W (space group Pm-3n), substitutional cobalt dopant, lowest-energy inequivalent site
functional: optB86b-vdW on r2SCAN geometries
atomic magnetic moment of cobalt: 0.0 μ_B

Ru (space group P6<sub>3</sub>/mmc), cobalt diffusing by the vacancy mechanism, occupying the Ru lattice site, associated with a missing Ru atom
functional: optB86b-vdW on r2SCAN geometries
μ(Co) at the transition state: 0.0 μ_B

titanium silicide (Ti<sub>5</sub>Si<sub>3</sub>) (space group P6<sub>3</sub>/mcm), cobalt diffusing by the vacancy mechanism, occupying the Ti lattice site, associated with a missing Ti atom
functional: PBEsol on r2SCAN geometries
μ(Co) in the lowest-energy state: 0.0 μ_B

zinc selenide (ZnSe) (space group F-43m), substitutional Co solute on the Zn site at a coherent (111) twin boundary, twinned by rotation, not reflection, net charge 0
functional: r2SCAN
local magnetic moment on Co in the site adjacent to the fault plane: 2.47 μ_B
magnetic moment of Co far from the fault: 2.47 μ_B

MoC (space group P-6m2), Co migration by the vacancy mechanism, on Mo's site, paired with a vacancy of Mo
functional: HSE06 on r2SCAN geometries
remark: a hybrid on so coarse a k-mesh is unreliable in a metal
μ(Co) at the transition state: 1.76 μ_B

molybdenum carbide (Mo<sub>2</sub>C) (space group Pbcn), cobalt diffusing by the vacancy mechanism, on the Mo site, paired with a V_Mo, axes a < c < b
functional: HSE06 on r2SCAN geometries
remark: a hybrid on so coarse a k-mesh is unreliable in a metal
μ(Co) in the lowest-energy state: 1.90 μ_B

V2AlC (space group P63/mmc), Co migration by the vacancy mechanism, on Al's site, paired with a vacancy of Al
functional: r2SCAN
μ(Co) at the transition state: 1.78 μ_B
V<sub>rel</sub> (saddle point): -1.8 Å3
nearest cobalt-vanadium distance at the transition state: 2.38 Å
nearest cobalt-aluminum distance at the transition state: 2.42 Å